{"formula": "Ti₂Ir", "sg": "I4/mmm", "xc": "DFT-PBEsol", "Debye temperature derived from elastic moduli [K]": 421.1}
{"formula": "AgNCO", "sg": "R3̄", "xc": "hybrid DFT (HSE06)", "a [angstrom]": 16.11, "unit-cell edge length c [angstrom]": 5.760, "experiment": "a = 15.427, c = 5.726 Å (trigonal, single crystal, X-ray diffraction)"}
{"formula": "Sr₂Ag₃ZnAl₄", "sg": "C222", "case": "Cd_Ag (4-fold site), 1 of 9 replaced", "xc": "r2SCAN+SOC", "DOS within ~0.4 eV of EF [states/eV per atom]": 0.427}
{"formula": "La₃Cu₄P₄O₂(101) surface", "sg": "I4/mmm", "case": "7.9 Å thick layer", "xc": "DFT (r2SCAN)", "work function φ [eV]": 4.21}
{"formula": "GdLuO₃", "sg": "Pnma", "xc": "DFT (r2SCAN)", "maximum local spin moment [Bohr magnetons]": 6.755}
{"formula": "La₆In₂N", "sg": "Fm3̄m", "case": "As_N, 1 of 4 replaced", "xc": "SCAN+rVV10", "DOS within ~0.4 eV of EF [states/eV per atom]": 0.931}
{"formula": "IrGe(110) surface", "sg": "Pnma", "case": "9.0 Å thick layer", "xc": "DFT-PBEsol", "mean nearest-neighbour distance [angstrom]": 2.422, "geometric slab thickness excluding atomic radii [angstrom]": 8.242, "shortest interatomic distance d_min [angstrom]": 2.375}
{"formula": "W", "case": "Gd_W, 1 of 32 replaced", "xc": "DFT-PBEsol", "remark": "doubtful", "DOS within ~0.4 eV of EF [states/eV per atom]": 0.443}
{"formula": "CoPS", "sg": "P21/c", "case": "(010) surface, 13.4 Å film", "xc": "r2SCAN+rVV10", "E_vac − E_VBM [eV]": 5.15}
{"formula": "YAlN₂(010) surface", "sg": "Pna2₁", "case": "3.5 Å thick layer", "xc": "hybrid DFT (HSE06)", "surface energy γ [J m-2]": 1.31}
{"formula": "FePt4Pd", "sg": "P4/mmm", "case": "(110) surface, 5.8 Å film", "xc": "vdW-DF2", "DOS within ~0.2 eV of EF [states/eV per atom]": 1.313, "spin polarisation of the electronic states near the Fermi level [%]": -10.65, "maximum local spin moment [Bohr magnetons]": 3.221}
{"formula": "SrSnS2", "sg": "Pmn21", "case": "(100) surface, 4.1 Å film", "xc": "HISS", "calculated minimum direct energy gap [eV]": 2.958}
{"formula": "WP2", "sg": "C2/m", "case": "Ir substituting for W, 1 in 12", "xc": "DFT (r2SCAN)", "substitutional energy [eV]": 0.73}
{"formula": "Hf₄Zr₂GaBi₂", "sg": "Amm2", "xc": "DFT (r2SCAN)", "transverse acoustic velocity vT in polycrystalline form [km s⁻¹]": 2.255, "Debye temperature derived from elastic moduli [K]": 266.1}
{"formula": "Mg₃ZrAu₂(110) surface", "sg": "Pmc2₁", "case": "12.1 Å thick layer", "xc": "HISS", "DOS within ~0.2 eV of EF [states/eV per atom]": 0.419}
{"formula": "SrAl", "case": "(112̄0) slab, about 9 Å thick, with tin in place of the outermost aluminum", "xc": "hybrid DFT (HSE06)", "DOS within ~0.2 eV of EF [states/eV per atom]": 0.381}
{"formula": "TiMn2Sb", "sg": "Fm-3m", "case": "(110) surface, 6.4 Å film", "xc": "DFT-PBEsol", "remark": "doubtful", "mean nearest-neighbour distance [angstrom]": 2.565, "geometric slab thickness excluding atomic radii [angstrom]": 4.626, "shortest interatomic distance d_min [angstrom]": 2.554}
{"formula": "TaRh(101) surface", "sg": "P4/mmm", "case": "4.6 Å thick layer", "xc": "r2SCAN+SOC", "work function φ [eV]": 4.66}
{"formula": "ReSeTe", "case": "S_Se (site 1 of 2) in a sheet, 1 of 12 replaced", "xc": "DFT (r2SCAN)", "remark": "doubtful", "EA [eV]": 3.83}
{"formula": "PdPtNi₂Si₄", "sg": "Pm", "xc": "optB86b-vdW", "DOS within ~0.4 eV of EF [states/eV per atom]": 0.314}
{"formula": "Ca₂Al₂O₅", "sg": "Ima2", "case": "Se_O (site 3 of 3), 1 of 20 replaced", "xc": "hybrid DFT (HSE06)", "substitutional energy [eV]": 4.55}
{"formula": "CaV₂O₅", "sg": "P2₁/m", "case": "Br_O (next to 3 V), 1 of 20 replaced", "xc": "hybrid DFT (HSE06)", "calculated largest energy gap near the Fermi level [eV]": 1.667, "calculated HOMO-LUMO gap [eV]": 1.667, "M_tot per cell [Bohr magnetons]": 1, "maximum local spin moment [Bohr magnetons]": 1.445}
{"formula": "BaIrRhSi₂", "sg": "I4̄m2", "case": "neutral Ir_Si, 25-atom supercell, elemental reference states", "xc": "DFT (r2SCAN)", "formation enthalpy [eV]": 2.59}
{"formula": "WPd₄", "sg": "R3̄m", "case": "neutral Hᵢ, 35 atoms per supercell", "xc": "DFT-PBEsol", "DOS within ~0.4 eV of EF [states/eV per atom]": 1.050}
{"formula": "Fe₄PdPt₄", "sg": "I4/mmm", "xc": "DFT-PBEsol", "magnetic moment per atom [μB per atom]": 1.43}
{"formula": "Y₂ScC", "sg": "C2/c", "xc": "DFT (LDA)", "DOS within ~0.4 eV of EF [states/eV per atom]": 1.169}
{"formula": "high-temperature BaSiO₃", "case": "Ge_Si, x_Ge = 12.5%", "xc": "DFT (LDA)", "calculated largest energy gap near the Fermi level [eV]": 4.287, "calculated HOMO-LUMO gap [eV]": 4.287}
{"formula": "Ni₅Ge₂", "sg": "Cccm", "case": "neutral V_Ge, 28 atoms per supercell", "xc": "hybrid DFT (HSE06)", "DOS within ~0.4 eV of EF [states/eV per atom]": 0.452}
{"formula": "Hf3NiC", "sg": "Cmcm", "xc": "HSEsol", "DOS within ~0.4 eV of EF [states/eV per atom]": 0.473}
{"formula": "LiSrP", "sg": "P6₃/mmc", "case": "neutral V_Sr, 24 atoms per supercell", "xc": "hybrid DFT (HSE06)", "calculated largest energy gap near the Fermi level [eV]": 1.757, "calculated HOMO-LUMO gap [eV]": 0.000}
{"formula": "Hf4NiGe4", "sg": "C2/m", "case": "(110) surface, 13.8 Å film", "xc": "DFT (r2SCAN)", "work function φ [eV]": 4.54}
{"formula": "Ga₃AlN₃As", "sg": "Pm", "xc": "DFT (r2SCAN)", "isotropic shear modulus μ (Hill approximation) [GPa]": 80.90, "polycrystalline Young's modulus (Hill) [GPa]": 204.4, "Hill-averaged Poisson ratio": 0.264, "empirically estimated Vickers hardness [GPa]": 12.22, "vL (polycrystal) [km s⁻¹]": 6.831, "transverse acoustic velocity vT in polycrystalline form [km s⁻¹]": 3.870}